Relaxed structures from a DFT study of Ge at the coincidence interface of Mo(110) with N-terminated TiN(111)

They can include metastable forms and reference structures, such as a clean host or a free molecule. Learned potentials proposed many of the starting structures, and made any amorphous part.

A periodic cell (GeMo82N52Ti39), relaxed in r2SCAN with the first 40 atoms held:
174
Lattice="7.2762 2.5725 0 -1.819 12.8626 0 -0.2757 -3.5504 21.373" pbc="T T T"
Ti 0.015 -1.74 17.378
Ti 2.944 -1.738 17.407
Ti 1.447 0.794 17.412
Ti 4.363 0.821 17.388
Ti 2.827 3.326 17.446
Ti 5.783 3.336 17.439
Ti 4.052 11.103 17.44
Ti -0.108 3.313 17.484
Ti 4.223 5.902 17.507
Ti -0.28 8.522 17.497
Ti 1.272 5.947 17.57
Ti 2.655 8.497 17.606
Ti 5.615 8.504 17.551
N -0.018 -0.075 18.58
N 2.939 -0.001 18.638
N 1.364 2.379 18.619
N 4.292 2.438 18.578
N 1.493 -2.5 18.743
N 5.896 0.07 18.739
N 2.763 4.922 18.721
N 5.657 4.893 18.734
N -0.099 4.889 18.769
N 4.308 7.502 18.804
N 2.532 10.395 18.79
N 5.403 10.395 18.83
N 1.118 7.726 18.938
Mo 1.327 3.854 20.045
Mo 0.167 -1.526 20.117
Mo 2.932 -1.48 20.129
Mo 4.039 3.883 20.07
Mo 5.771 6.43 20.092
Mo 2.882 6.502 20.074
Mo -0.609 1.146 20.228
Mo 2.06 1.147 20.243
Mo 4.737 1.131 20.185
Mo -0.511 8.806 20.2
Mo 3.935 11.397 20.162
Mo 0.17 6.25 20.304
Mo 4.79 8.903 20.287
Mo 2.164 9.014 20.381
Mo 1.474 3.444 1.006
Mo 4.188 3.445 1.04
Mo 6.913 3.445 1.046
Mo 6.006 6.037 0.972
Mo 0.536 6.06 1.007
Mo 3.258 6.056 0.967
Mo 2.375 8.623 1.023
Mo 5.085 8.638 1.014
Mo 2.347 0.891 1.08
Mo -0.372 8.593 1.099
Mo -1.282 11.187 1.125
Mo 1.453 11.169 1.128
Mo 4.186 11.161 1.109
Mo 3.275 13.775 1.148
Mo -0.35 4.755 3.25
Mo 0.528 2.176 3.291
Mo 3.241 2.187 3.29
Mo 5.983 2.185 3.3
Mo 2.365 4.757 3.254
Mo 5.08 4.757 3.265
Mo 1.479 7.32 3.281
Mo 4.206 7.325 3.26
Mo 0.551 9.88 3.315
Mo 3.288 9.883 3.304
Mo 6.013 9.893 3.308
Mo -0.383 12.466 3.311
Mo 2.351 12.463 3.317
Mo 5.096 12.46 3.332
Mo 2.374 0.877 5.536
Mo 1.454 3.477 5.488
Mo 4.182 3.478 5.483
Mo 6.907 3.472 5.497
Mo 0.559 6.035 5.499
Mo 3.286 6.042 5.503
Mo 6.01 6.044 5.498
Mo -0.358 8.603 5.524
Mo 2.376 8.597 5.512
Mo 5.112 8.604 5.497
Mo -1.291 11.167 5.519
Mo 1.43 11.153 5.504
Mo 4.165 11.171 5.539
Mo 3.27 13.755 5.486
Mo 1.344 -0.428 7.74
Mo 5.93 2.134 7.699
Mo 0.553 2.187 7.733
Mo 3.223 2.173 7.712
Mo -0.288 4.796 7.714
Mo 2.441 4.793 7.718
Mo 5.152 4.786 7.733
Mo 1.514 7.343 7.746
Mo 4.257 7.351 7.725
Ge 2.309 12.399 7.706
Mo -1.22 7.327 7.763
Mo 3.319 9.845 7.767
Mo 0.541 9.893 7.767
Mo 5.054 12.424 7.77
Mo 4.539 0.767 10.012
Mo 5.571 8.438 10.046
Mo -0.208 8.46 10.039
Mo 2.668 8.451 10.043
Mo 4.183 11.042 10.034
Mo -1.592 11.075 10.022
Mo 1.259 11.061 10.021
Mo 1.566 0.773 10.089
Mo -0.169 3.315 10.062
Mo 2.837 3.293 10.069
Mo 5.842 3.319 10.059
Mo 1.216 5.873 10.05
Mo 4.149 5.881 10.062
N 3.039 -0.06 11.282
N 0.048 -0.046 11.295
N 4.354 2.513 11.287
N 1.353 2.55 11.319
N 2.715 5.078 11.344
N 5.665 5.093 11.328
N 1.23 7.604 11.345
N 4.137 7.619 11.349
N -0.196 10.201 11.317
N 2.698 10.186 11.322
N 5.592 10.185 11.318
N 4.162 12.79 11.287
N -0.219 5.063 11.351
Ti 1.514 -0.918 12.529
Ti 5.83 1.649 12.496
Ti 2.882 1.679 12.537
Ti 2.641 11.921 12.528
Ti -0.07 1.676 12.554
Ti 1.308 4.234 12.588
Ti 4.258 4.234 12.57
Ti -0.207 6.776 12.609
Ti 2.722 6.781 12.614
Ti 5.649 6.786 12.605
Ti -1.71 9.343 12.573
Ti 1.228 9.345 12.58
Ti 4.15 9.338 12.605
N 0.062 -1.789 13.728
N 1.45 0.785 13.72
N 4.395 0.784 13.716
N 5.774 3.356 13.733
N -0.127 3.363 13.784
N 2.822 3.361 13.758
N 1.267 5.933 13.811
N 4.205 5.929 13.8
N -0.236 8.487 13.794
N 2.686 8.487 13.81
N 5.614 8.495 13.816
N 1.177 11.063 13.752
N 4.107 11.059 13.771
Ti 0.004 -0.077 14.976
Ti 2.948 -0.084 14.982
Ti 5.878 -0.089 14.996
Ti 1.376 2.48 14.981
Ti 4.334 2.495 14.98
Ti 2.76 5.05 15.031
Ti 5.705 5.056 15.007
Ti -0.283 10.196 15.025
Ti 2.654 10.198 15.044
Ti -0.177 5.053 15.067
Ti 1.236 7.628 15.097
Ti 4.163 7.633 15.091
Ti 5.585 10.204 15.067
N 1.483 -0.925 16.182
N 4.418 -0.924 16.213
N -0.069 1.632 16.209
N 2.879 1.64 16.181
N 5.82 1.646 16.174
N 4.266 4.203 16.238
N -1.741 9.358 16.249
N 1.316 4.206 16.282
N -0.212 6.772 16.338
N 2.72 6.772 16.34
N 5.659 6.77 16.306
N 1.205 9.348 16.3
N 4.124 9.343 16.336

A periodic cell (GeMo82N52Ti39), relaxed in r2SCAN with the first 40 atoms held:
174
Lattice="7.2762 2.5725 0 -1.819 12.8626 0 -0.2757 -3.5504 21.373" pbc="T T T"
Ti 0.015 -1.74 17.378
Ti 2.944 -1.738 17.407
Ti 1.447 0.794 17.412
Ti 4.363 0.821 17.388
Ti 2.827 3.326 17.446
Ti 5.783 3.336 17.439
Ti 4.052 11.103 17.44
Ti -0.108 3.313 17.484
Ti 4.223 5.902 17.507
Ti -0.28 8.522 17.497
Ti 1.272 5.947 17.57
Ti 2.655 8.497 17.606
Ti 5.615 8.504 17.551
N -0.018 -0.075 18.58
N 2.939 -0.001 18.638
N 1.364 2.379 18.619
N 4.292 2.438 18.578
N 1.493 -2.5 18.743
N 5.896 0.07 18.739
N 2.763 4.922 18.721
N 5.657 4.893 18.734
N -0.099 4.889 18.769
N 4.308 7.502 18.804
N 2.532 10.395 18.79
N 5.403 10.395 18.83
N 1.118 7.726 18.938
Mo 1.327 3.854 20.045
Mo 0.167 -1.526 20.117
Mo 2.932 -1.48 20.129
Mo 4.039 3.883 20.07
Mo 5.771 6.43 20.092
Mo 2.882 6.502 20.074
Mo -0.609 1.146 20.228
Mo 2.06 1.147 20.243
Mo 4.737 1.131 20.185
Mo -0.511 8.806 20.2
Mo 3.935 11.397 20.162
Mo 0.17 6.25 20.304
Mo 4.79 8.903 20.287
Mo 2.164 9.014 20.381
Mo 1.464 3.441 1.003
Mo 4.176 3.446 1.03
Mo 6.899 3.444 1.044
Mo 5.995 6.035 0.962
Mo 0.527 6.058 0.999
Mo 3.249 6.058 0.966
Mo 2.365 8.62 1.012
Mo 5.074 8.639 1.008
Mo 2.334 0.892 1.074
Mo -0.383 8.594 1.095
Mo -1.293 11.19 1.114
Mo 1.441 11.168 1.121
Mo 4.173 11.162 1.101
Mo 3.261 13.775 1.145
Mo -0.374 4.747 3.245
Mo 2.343 4.75 3.245
Mo 4.182 7.313 3.244
Mo 0.498 2.183 3.271
Mo 3.221 2.183 3.288
Mo 5.958 2.185 3.294
Mo 5.056 4.751 3.261
Mo 1.462 7.311 3.269
Mo 0.53 9.883 3.308
Mo 3.261 9.881 3.297
Mo 5.998 9.878 3.277
Mo -0.406 12.465 3.304
Mo 2.327 12.469 3.309
Mo 5.065 12.46 3.321
Mo 2.325 0.885 5.504
Mo 1.429 3.47 5.482
Mo 4.155 3.47 5.481
Mo 6.877 3.463 5.497
Mo 0.536 6.021 5.476
Mo 3.26 6.03 5.498
Mo 5.982 6.036 5.495
Mo -0.397 8.6 5.482
Mo 2.342 8.588 5.492
Mo 5.07 8.595 5.481
Mo -1.325 11.171 5.496
Mo 1.406 11.162 5.514
Mo 4.134 11.167 5.492
Mo 3.228 13.737 5.503
Mo 5.94 9.839 7.608
Mo 1.334 -0.436 7.738
Mo 5.902 2.14 7.715
Mo 0.533 2.193 7.725
Mo 3.213 2.161 7.699
Mo -0.329 4.779 7.717
Mo 2.411 4.786 7.723
Mo 5.115 4.772 7.736
Mo 1.495 7.308 7.708
Mo 4.211 7.34 7.732
Mo 0.51 9.893 7.702
Mo 2.266 12.421 7.745
Mo 4.978 12.433 7.729
Mo 3.238 9.862 7.762
Ge -0.302 8.417 9.526
Mo 4.566 0.747 10.049
Mo -1.554 11.001 10.046
Mo 4.262 11.029 10.036
Mo 1.355 11.106 10.038
Mo 1.606 0.767 10.057
Mo -0.159 3.297 10.065
Mo 2.847 3.308 10.067
Mo 5.903 3.304 10.065
Mo 1.22 5.906 10.095
Mo 4.17 5.899 10.06
Mo 2.632 8.449 10.071
Mo 5.559 8.429 10.077
N 0.096 -0.069 11.281
N 3.053 -0.052 11.309
N 1.371 2.54 11.312
N 4.38 2.54 11.28
N 2.73 5.079 11.338
N 5.674 5.096 11.333
N 2.72 10.188 11.332
N 4.175 12.771 11.299
N -0.212 5.051 11.358
N 1.244 7.604 11.442
N 4.136 7.617 11.353
N -0.169 10.247 11.415
N 5.589 10.149 11.459
Ti 1.534 -0.903 12.521
Ti 2.908 1.679 12.534
Ti 5.859 1.661 12.525
Ti -0.05 1.68 12.551
Ti 1.32 4.227 12.598
Ti 4.268 4.247 12.573
Ti -0.203 6.796 12.581
Ti 2.732 6.781 12.612
Ti 5.659 6.786 12.62
Ti -1.691 9.332 12.559
Ti 1.189 9.335 12.561
Ti 4.132 9.335 12.615
Ti 2.655 11.92 12.555
N 0.075 -1.79 13.735
N 1.464 0.802 13.737
N 4.409 0.785 13.723
N 5.787 3.357 13.732
N -0.116 3.364 13.789
N 2.833 3.363 13.757
N 1.279 5.927 13.819
N 4.224 5.927 13.82
N -0.231 8.482 13.815
N 2.681 8.475 13.834
N 5.613 8.493 13.825
N 1.189 11.068 13.766
N 4.114 11.052 13.788
Ti 0.013 -0.074 14.98
Ti 2.958 -0.08 14.989
Ti 5.884 -0.091 15.003
Ti 1.387 2.486 14.987
Ti 4.342 2.495 14.977
Ti 2.776 5.044 15.037
Ti 5.72 5.046 15.007
Ti -0.277 10.209 15.034
Ti -0.171 5.052 15.073
Ti 1.248 7.622 15.115
Ti 4.168 7.618 15.107
Ti 2.656 10.19 15.06
Ti 5.588 10.197 15.084
N 1.487 -0.92 16.186
N 4.42 -0.925 16.216
N -0.059 1.632 16.213
N 2.884 1.645 16.185
N 5.825 1.647 16.176
N 4.275 4.2 16.243
N 1.322 4.208 16.286
N -0.21 6.768 16.344
N 2.723 6.767 16.348
N 5.666 6.766 16.31
N 1.203 9.347 16.306
N 4.123 9.337 16.34
N -1.737 9.358 16.251

A slab (GeMo83N52Ti39), relaxed in r2SCAN with the first 40 atoms held:
175
Lattice="7.2762 2.5725 0 -1.819 12.8626 0 0 0 32.88" pbc="T T F"
Ti 1.447 0.794 12.41
Ti 2.827 3.326 12.444
Ti 5.783 3.336 12.438
Ti 1.125 11.125 12.406
Ti 4.052 11.103 12.439
Ti 2.544 13.684 12.387
Ti 5.472 13.695 12.376
Ti -0.108 3.313 12.483
Ti 4.223 5.902 12.506
Ti -0.28 8.522 12.495
Ti 5.615 8.504 12.55
Ti 1.272 5.947 12.568
Ti 2.655 8.497 12.605
N 1.364 2.379 13.618
N 4.292 2.438 13.577
N 1.12 12.862 13.637
N 5.439 15.36 13.578
N 2.763 4.922 13.72
N 5.657 4.893 13.733
N -0.326 10.363 13.742
N 4.077 12.933 13.737
N -0.099 4.889 13.768
N 4.308 7.502 13.803
N 2.532 10.395 13.789
N 5.403 10.395 13.829
N 1.118 7.726 13.937
Mo 1.327 3.854 15.044
Mo 4.039 3.883 15.068
Mo 5.771 6.43 15.09
Mo 2.882 6.502 15.072
Mo 1.113 11.383 15.127
Mo 5.624 13.909 15.115
Mo 2.06 1.147 15.241
Mo 6.667 3.719 15.226
Mo -0.511 8.806 15.199
Mo 3.935 11.397 15.161
Mo 2.918 13.994 15.183
Mo 0.17 6.25 15.302
Mo 4.79 8.903 15.285
Mo 2.164 9.014 15.379
Ge 4.191 5.978 5.233
N 1.353 2.539 6.508
N 4.3 2.536 6.542
N 2.839 5.138 6.509
N 5.615 5.156 6.483
N 4.179 7.551 6.532
N -0.302 10.197 6.534
N 2.648 10.182 6.547
N 1.091 12.785 6.503
N 4.034 12.777 6.514
N 5.417 15.39 6.496
N -0.171 5.074 6.606
N 1.257 7.623 6.62
N 5.571 10.182 6.566
Ti -0.115 1.644 7.266
Ti 2.825 1.612 7.299
Ti 1.325 4.218 7.335
Ti -0.389 11.917 7.292
Ti 2.56 11.912 7.31
Ti 5.495 11.916 7.333
Ti 3.958 14.478 7.302
Ti -0.237 6.798 7.42
Ti 4.103 9.345 7.354
Ti 1.157 9.363 7.372
Ti 4.246 4.15 7.455
Ti 2.661 6.82 7.532
Ti 5.699 6.82 7.518
N 1.423 0.809 8.777
N -0.115 3.377 8.846
N 2.815 3.393 8.83
N 5.763 3.394 8.799
N 4.091 11.043 8.845
N 1.156 11.053 8.824
N 2.549 13.647 8.79
N 5.489 13.641 8.798
N 1.3 5.933 8.905
N 4.224 5.943 8.929
N -0.248 8.484 8.881
N 2.705 8.485 8.897
N 5.626 8.492 8.897
Ti 1.373 2.48 9.962
Ti 4.323 2.474 9.983
Ti 5.712 5.064 10.022
Ti -0.311 10.204 9.993
Ti 2.64 10.192 10.025
Ti 1.103 12.773 9.958
Ti 4.03 12.772 9.968
Ti 5.434 15.355 9.955
Ti -0.15 5.084 10.099
Ti 2.768 5.069 10.056
Ti 1.241 7.642 10.125
Ti 4.181 7.645 10.13
Ti 5.587 10.203 10.061
N -0.06 1.632 11.2
N 2.872 1.638 11.174
N 4.275 4.201 11.239
N -0.347 11.935 11.172
N 2.586 11.935 11.202
N 5.524 11.936 11.24
N 3.995 14.502 11.169
N 1.329 4.202 11.283
N -0.216 6.786 11.342
N 2.728 6.779 11.35
N 5.676 6.775 11.313
N 1.191 9.364 11.296
N 4.117 9.36 11.335
Mo 2.981 2.505 17.337
Mo 5.728 2.488 17.34
Mo 0.258 2.511 17.375
Mo 2.099 5.074 17.388
Mo 4.807 5.09 17.383
Mo -0.623 12.755 17.373
Mo 2.094 12.762 17.407
Mo 4.815 12.762 17.417
Mo -0.646 5.048 17.468
Mo 1.176 7.622 17.494
Mo 3.908 7.618 17.483
Mo 0.255 10.207 17.453
Mo 3 10.228 17.519
Mo 5.719 10.215 17.492
Mo 2.083 1.206 19.626
Mo 1.2 3.77 19.637
Mo 3.923 3.774 19.625
Mo 6.642 3.776 19.618
Mo 2.977 14.069 19.646
Mo 0.275 6.336 19.681
Mo 3.008 6.34 19.663
Mo 5.74 6.335 19.655
Mo -0.659 8.915 19.677
Mo 2.078 8.92 19.694
Mo 4.817 8.91 19.696
Mo -1.58 11.501 19.652
Mo 1.145 11.498 19.662
Mo 3.882 11.501 19.678
Mo 0.26 2.483 21.861
Mo 2.982 2.487 21.876
Mo 5.709 2.481 21.882
Mo 2.092 5.045 21.886
Mo -0.637 5.054 21.889
Mo 4.813 5.054 21.865
Mo 1.181 7.628 21.894
Mo 3.909 7.627 21.897
Mo 0.266 10.217 21.883
Mo 2.995 10.207 21.887
Mo 5.723 10.215 21.901
Mo -0.653 12.787 21.864
Mo 2.085 12.803 21.881
Mo 4.815 12.79 21.886
Mo 2.105 1.187 24.101
Mo 1.192 3.777 24.109
Mo 3.938 3.762 24.126
Mo 6.64 3.79 24.05
Mo 0.268 6.345 24.138
Mo 3.003 6.345 24.138
Mo 5.744 6.345 24.148
Mo -0.661 8.915 24.115
Mo 4.808 8.915 24.143
Mo -1.578 11.524 24.121
Mo 1.159 11.485 24.06
Mo 3.866 11.51 24.132
Mo 2.992 14.068 24.145
Mo 2.065 8.919 24.154
Mo 0.355 2.432 26.228
Mo 3.064 2.57 26.186
Mo 2.112 5.062 26.233
Mo 4.877 5.051 26.21
Mo 2.928 10.216 26.213
Mo 5.694 10.199 26.235
Mo 0.166 10.253 26.235
Mo 4.741 12.681 26.2
Mo -0.633 5.048 26.258
Mo 1.169 7.641 26.257
Mo 3.908 7.63 26.256
Mo 0.593 12.753 26.4
Mo 5.359 15.375 26.406

A slab (GeMo82N52Ti39), relaxed in r2SCAN with the first 40 atoms held:
174
Lattice="7.2762 2.5725 0 -1.819 12.8626 0 0 0 32.88" pbc="T T F"
Ti 1.447 0.794 12.41
Ti 2.827 3.326 12.444
Ti 5.783 3.336 12.438
Ti 1.125 11.125 12.406
Ti 4.052 11.103 12.439
Ti 2.544 13.684 12.387
Ti 5.472 13.695 12.376
Ti -0.108 3.313 12.483
Ti 4.223 5.902 12.506
Ti -0.28 8.522 12.495
Ti 5.615 8.504 12.55
Ti 1.272 5.947 12.568
Ti 2.655 8.497 12.605
N 1.364 2.379 13.618
N 4.292 2.438 13.577
N 1.12 12.862 13.637
N 5.439 15.36 13.578
N 2.763 4.922 13.72
N 5.657 4.893 13.733
N -0.326 10.363 13.742
N 4.077 12.933 13.737
N -0.099 4.889 13.768
N 4.308 7.502 13.803
N 2.532 10.395 13.789
N 5.403 10.395 13.829
N 1.118 7.726 13.937
Mo 1.327 3.854 15.044
Mo 4.039 3.883 15.068
Mo 5.771 6.43 15.09
Mo 2.882 6.502 15.072
Mo 1.113 11.383 15.127
Mo 5.624 13.909 15.115
Mo 2.06 1.147 15.241
Mo 6.667 3.719 15.226
Mo -0.511 8.806 15.199
Mo 3.935 11.397 15.161
Mo 2.918 13.994 15.183
Mo 0.17 6.25 15.302
Mo 4.79 8.903 15.285
Mo 2.164 9.014 15.379
N 1.363 2.516 6.519
N 4.303 2.508 6.507
N 5.698 5.094 6.538
N -0.303 10.194 6.533
N 1.09 12.778 6.503
N 4.032 12.771 6.515
N 5.425 15.36 6.5
N -0.176 5.085 6.577
N 2.76 5.092 6.558
N 1.231 7.635 6.587
N 4.165 7.645 6.587
N 2.636 10.193 6.555
N 5.572 10.198 6.574
Ti -0.105 1.63 7.282
Ti 2.834 1.625 7.273
Ti 1.299 4.21 7.331
Ti 4.235 4.208 7.304
Ti 1.163 9.346 7.35
Ti -0.384 11.911 7.28
Ti 2.557 11.912 7.297
Ti 5.499 11.915 7.321
Ti 3.953 14.485 7.274
Ti -0.235 6.781 7.384
Ti 2.702 6.784 7.379
Ti 5.639 6.787 7.36
Ti 4.104 9.349 7.372
N 1.431 0.797 8.807
N 2.82 3.378 8.849
N 5.766 3.375 8.822
N 1.159 11.055 8.845
N 2.554 13.647 8.806
N 5.497 13.635 8.82
N -0.118 3.372 8.877
N 1.287 5.933 8.916
N 4.218 5.938 8.901
N -0.246 8.485 8.898
N 2.691 8.492 8.92
N 5.624 8.498 8.921
N 4.093 11.053 8.873
Ti 1.372 2.463 9.946
Ti 5.439 15.339 9.95
Ti 4.321 2.475 9.951
Ti 5.705 5.049 9.968
Ti 2.761 5.055 10.002
Ti -0.303 10.202 9.984
Ti 2.642 10.196 10.017
Ti 5.589 10.205 10.049
Ti 1.106 12.769 9.954
Ti 4.034 12.773 9.964
Ti -0.167 5.067 10.06
Ti 1.247 7.635 10.095
Ti 4.176 7.643 10.088
N -0.066 1.634 11.196
N 2.874 1.64 11.173
N 4.272 4.204 11.227
N -0.345 11.934 11.176
N 2.589 11.936 11.207
N 5.526 11.936 11.243
N 3.993 14.505 11.169
N 1.328 4.204 11.272
N -0.211 6.778 11.333
N 2.728 6.772 11.337
N 5.67 6.769 11.3
N 1.194 9.359 11.294
N 4.12 9.353 11.329
Mo 2.982 2.507 17.34
Mo 5.728 2.49 17.341
Mo 0.26 2.512 17.376
Mo 2.1 5.074 17.389
Mo 4.809 5.089 17.383
Mo 0.249 10.211 17.449
Mo -0.625 12.758 17.376
Mo 2.092 12.764 17.407
Mo 4.812 12.764 17.418
Mo -0.646 5.048 17.469
Mo 1.179 7.624 17.493
Mo 3.912 7.616 17.482
Mo 2.995 10.23 17.516
Mo 5.719 10.216 17.492
Mo 2.084 1.212 19.627
Mo 1.202 3.772 19.64
Mo 3.926 3.773 19.629
Mo 6.642 3.778 19.622
Mo 2.976 14.074 19.649
Mo 0.276 6.337 19.68
Mo 3.011 6.339 19.66
Mo 5.741 6.336 19.658
Mo -0.662 8.919 19.67
Mo 2.072 8.918 19.686
Mo 4.813 8.916 19.694
Mo -1.582 11.503 19.657
Mo 1.145 11.502 19.667
Mo 3.88 11.504 19.678
Mo 0.263 2.486 21.869
Mo 2.987 2.488 21.888
Mo 5.707 2.477 21.901
Mo 2.094 5.045 21.883
Mo -0.64 5.06 21.881
Mo 4.815 5.053 21.871
Mo 1.177 7.637 21.893
Mo 3.908 7.633 21.89
Mo 0.268 10.224 21.883
Mo 2.99 10.209 21.876
Mo 5.726 10.215 21.892
Mo -0.651 12.794 21.865
Mo 2.081 12.814 21.89
Mo 4.813 12.793 21.87
Mo 2.109 1.196 24.127
Mo 1.182 3.793 24.102
Mo 3.932 3.767 24.138
Mo 6.639 3.798 24.061
Mo 0.278 6.352 24.128
Mo 3.001 6.358 24.129
Mo 5.739 6.357 24.148
Mo -0.684 8.932 24.124
Mo 4.817 8.915 24.135
Mo -1.578 11.531 24.117
Mo 1.159 11.502 24.063
Mo 3.857 11.492 24.076
Mo 2.076 8.934 24.15
Mo 3.008 14.04 24.192
Mo 0.314 2.447 26.225
Mo 2.974 2.647 26.217
Mo 2.114 5.083 26.244
Mo 4.87 5.076 26.207
Mo 2.949 10.237 26.194
Mo 5.758 10.166 26.208
Mo 0.201 10.271 26.187
Mo -0.62 5.057 26.269
Mo 1.189 7.644 26.251
Mo 3.89 7.677 26.252
Ge 4.705 12.665 26.311
Mo 0.505 12.798 26.438
Mo 5.364 15.281 26.381

A slab (GeMo83N52Ti39), relaxed in r2SCAN with the first 40 atoms held:
175
Lattice="7.2762 2.5725 0 -1.819 12.8626 0 0 0 32.88" pbc="T T F"
Ti 1.447 0.794 12.41
Ti 2.827 3.326 12.444
Ti 5.783 3.336 12.438
Ti 1.125 11.125 12.406
Ti 4.052 11.103 12.439
Ti 2.544 13.684 12.387
Ti 5.472 13.695 12.376
Ti -0.108 3.313 12.483
Ti 4.223 5.902 12.506
Ti -0.28 8.522 12.495
Ti 5.615 8.504 12.55
Ti 1.272 5.947 12.568
Ti 2.655 8.497 12.605
N 1.364 2.379 13.618
N 4.292 2.438 13.577
N 1.12 12.862 13.637
N 5.439 15.36 13.578
N 2.763 4.922 13.72
N 5.657 4.893 13.733
N -0.326 10.363 13.742
N 4.077 12.933 13.737
N -0.099 4.889 13.768
N 4.308 7.502 13.803
N 2.532 10.395 13.789
N 5.403 10.395 13.829
N 1.118 7.726 13.937
Mo 1.327 3.854 15.044
Mo 4.039 3.883 15.068
Mo 5.771 6.43 15.09
Mo 2.882 6.502 15.072
Mo 1.113 11.383 15.127
Mo 5.624 13.909 15.115
Mo 2.06 1.147 15.241
Mo 6.667 3.719 15.226
Mo -0.511 8.806 15.199
Mo 3.935 11.397 15.161
Mo 2.918 13.994 15.183
Mo 0.17 6.25 15.302
Mo 4.79 8.903 15.285
Mo 2.164 9.014 15.379
Ge 4.125 9.324 5.217
N 1.372 2.518 6.519
N 4.315 2.505 6.507
N 5.701 5.109 6.531
N 4.157 7.762 6.55
N 2.75 10.116 6.531
N 5.477 10.131 6.533
N -0.289 10.164 6.526
N 4.045 12.745 6.509
N 1.115 12.755 6.5
N 5.436 15.351 6.502
N -0.185 5.091 6.567
N 2.763 5.108 6.552
N 1.228 7.63 6.572
Ti -0.097 1.625 7.293
Ti 2.843 1.616 7.284
Ti 1.308 4.201 7.346
Ti 4.241 4.203 7.316
Ti -0.376 11.903 7.293
Ti 2.569 11.903 7.304
Ti 5.501 11.91 7.327
Ti 3.959 14.483 7.29
Ti -0.233 6.767 7.389
Ti 2.697 6.777 7.383
Ti 5.644 6.78 7.358
Ti 1.167 9.331 7.363
Ti 4.117 9.336 7.784
N 1.434 0.79 8.785
N -0.123 3.377 8.85
N 2.819 3.379 8.824
N 5.766 3.37 8.799
N 1.175 11.042 8.818
N 2.558 13.634 8.784
N 5.502 13.624 8.797
N 1.287 5.941 8.885
N 4.216 5.954 8.871
N -0.249 8.482 8.864
N 2.682 8.485 8.935
N 5.631 8.501 8.924
N 4.099 11.058 8.889
Ti 1.37 2.469 9.957
Ti 4.319 2.477 9.957
Ti 5.704 5.048 9.975
Ti 2.761 5.054 10.008
Ti -0.303 10.207 9.989
Ti 1.104 12.773 9.956
Ti 4.035 12.766 9.979
Ti 5.44 15.343 9.953
Ti -0.174 5.073 10.067
Ti 1.258 7.639 10.106
Ti 2.616 10.214 10.093
Ti 5.62 10.22 10.117
Ti 4.179 7.617 10.152
N -0.067 1.631 11.191
N 2.872 1.64 11.169
N 4.27 4.202 11.22
N -0.346 11.935 11.173
N 2.586 11.947 11.218
N 3.993 14.509 11.168
N 1.33 4.2 11.269
N -0.204 6.775 11.348
N 2.724 6.766 11.347
N 5.679 6.762 11.308
N 1.185 9.357 11.309
N 5.529 11.945 11.253
N 4.121 9.354 11.351
Mo 2.982 2.506 17.337
Mo 5.729 2.489 17.34
Mo 0.259 2.512 17.374
Mo 2.099 5.074 17.388
Mo 4.808 5.091 17.383
Mo -0.623 12.756 17.373
Mo 2.095 12.763 17.406
Mo 4.816 12.762 17.416
Mo -0.645 5.048 17.468
Mo 1.177 7.623 17.494
Mo 3.908 7.619 17.483
Mo 0.255 10.208 17.453
Mo 3.001 10.229 17.519
Mo 5.719 10.215 17.492
Mo 2.084 1.207 19.626
Mo 1.201 3.772 19.637
Mo 3.923 3.775 19.625
Mo 6.643 3.778 19.618
Mo 2.978 14.071 19.645
Mo 0.275 6.338 19.681
Mo 3.009 6.341 19.663
Mo 5.741 6.337 19.655
Mo -0.658 8.917 19.677
Mo 2.079 8.921 19.694
Mo 4.818 8.912 19.696
Mo -1.578 11.502 19.651
Mo 1.146 11.5 19.662
Mo 3.883 11.503 19.678
Mo 0.262 2.485 21.861
Mo 2.984 2.489 21.875
Mo 5.71 2.483 21.881
Mo 2.094 5.047 21.886
Mo -0.636 5.056 21.89
Mo 4.815 5.056 21.864
Mo 1.182 7.63 21.894
Mo 3.91 7.629 21.896
Mo 0.268 10.219 21.882
Mo 2.996 10.209 21.887
Mo 5.724 10.217 21.901
Mo -0.651 12.788 21.864
Mo 2.086 12.805 21.881
Mo 4.816 12.792 21.885
Mo 6.642 3.791 24.05
Mo 2.106 1.188 24.101
Mo 1.194 3.778 24.109
Mo 3.94 3.764 24.125
Mo 0.27 6.346 24.138
Mo 3.005 6.347 24.138
Mo 5.747 6.346 24.148
Mo -0.659 8.917 24.115
Mo 4.81 8.916 24.143
Mo -1.576 11.525 24.12
Mo 1.161 11.486 24.06
Mo 3.867 11.512 24.132
Mo 2.994 14.069 24.145
Mo 2.067 8.921 24.154
Mo 0.36 2.435 26.228
Mo 3.069 2.573 26.186
Mo 2.116 5.065 26.233
Mo 4.881 5.053 26.209
Mo 2.932 10.218 26.213
Mo 5.697 10.202 26.235
Mo 0.171 10.255 26.235
Mo 4.744 12.684 26.199
Mo -0.63 5.051 26.259
Mo 1.173 7.644 26.257
Mo 3.911 7.632 26.257
Mo 0.596 12.756 26.399
Mo 5.361 15.379 26.405
